At the r²SCAN+rVV10 level, Dy₆CoTe₂ (dysprosium cobalt telluride) (space group P6̄2m) shows a formation energy of -0.76 eV/atom.

At the DFT-r2SCAN level, La4Rh12B3As (space group Im-3m) shows a formation energy of -0.70 eV/atom.

At the r²SCAN+U+rVV10 level, HgVCl₃ (mercury vanadium chloride) (space group P1̄) shows a formation energy of -1.16 eV/atom.

According to r²SCAN+rVV10, MnGa₂Se₄ (manganese gallium selenide) (space group P4̄2m) has a formation energy of -0.76 eV/atom.

According to DFT-r2SCAN, Sr2Mo2N5 (space group Pmm2) has a formation energy of -0.89 eV/atom.

According to DFT-r2SCAN, Eu₂Pt₇ intermetallic (space group P6₃/mmc) has a formation energy of -0.81 eV/atom.

At the r²SCAN+rVV10 level, Br₃K₄O₂ (space group C2/c) shows a formation energy of -1.60 eV/atom.

According to r²SCAN+rVV10, K2ReI2Cl4 (space group I4/mmm) has a formation energy of -1.32 eV/atom.

At the DFT-r2SCAN level, Gd₃Lu₁₃O₂₄ (gadolinium lutetium oxide) (space group C2) shows a formation energy of -3.83 eV/atom.

At the DFT-r2SCAN level, MoCo2Zn (space group Fm-3m) shows a formation energy of 0.04 eV/atom.

According to DFT-r2SCAN, Sc₆InGa₂ intermetallic (space group Immm) has a formation energy of -0.50 eV/atom.

At the DFT-r2SCAN level, Sc₃PdGa₃Si₂ (scandium palladium gallium silicide) (space group P6̄2m) shows a formation energy of -0.76 eV/atom.

According to DFT-r2SCAN, RbBaScSi3O9 (space group P21/c) has a formation energy of -3.19 eV/atom.

At the r²SCAN+rVV10 level, Ba₂AgPaS₅ (barium silver protactinium sulfide) (space group Cmc2₁) shows a formation energy of -1.87 eV/atom.

At the r²SCAN+U level, NaInNpBr₆ (sodium indium neptunium bromide) (space group P3̄1c) shows a formation energy of -1.49 eV/atom.

According to r²SCAN+rVV10, NaLiCaBr4 (space group Imma) has a formation energy of -1.98 eV/atom.